GGA-PBEsol predicts that ScInSi2O7 in C2, no. 5 has a bulk modulus B of 164 GPa.